| compound | space group | system | method | remark | result |
|---|---|---|---|---|---|
| ordered Cd0.75Zn0.25Se | P-43m | neutral vacant cadmium site (VCd), cadmium chemical potential at its upper limit | r2SCAN+rVV10 | - | formation energy 3.6 eV |
| In2Ca4O | I41/amd | neutral vacant calcium site (VCa) | r2SCAN+rVV10 | - | change of the net moment by a vacancy 0.00 μB |
| NbZr4N4 | I4/m | - | r2SCAN meta-GGA | - | volume 13 Å³/atom |
| Lu7Y8RuO32(001) surface | Cm | - | r2SCAN meta-GGA | may be polar | surface energy 1.0 J/m2 |
| MoTaN(001) surface | P4/nmm | - | BEEF-vdW, on RPBE's structures | - | adsorption energy of O by BEEF-vdW -0.42 eV |
| ordered AgIn0.5Ga0.5Te2(110) surface | I-4 | - | r2SCAN+rVV10 | - | surface energy 0.6 J/m2 |
| Sc6AgS4 | Cmcm | elements: metals | r2SCAN meta-GGA | - | energy of the cheapest swap of two unlike atoms 2.93 eV |
| PuNi3-type Ir3Nd | - | - | r2SCAN meta-GGA | 4f moments left out | net magnetic moment 0.0 μB/atom |
| Fe5DyB2 | Immm | - | r2SCAN meta-GGA | 4f moments left out | largest atomic moment 2.35 μB; magnetisation 1.32 T; size of the spin polarisation at Fermi level 6 %; lead of parallel spins over the best other order 130 meV per magnetic atom |
| ordered Mg0.5Cd0.5GeP2(105) surface | I-4 | - | r2SCAN meta-GGA | may be polar | surface energy 0.9 J/m2 |
| Al3PdEr2 | R-3m | - | r2SCAN meta-GGA | - | volume 19 Å³/atom |
| Y4Se7 | P-4b2 | - | optB86b-vdW | - | volume 24 Å³/atom |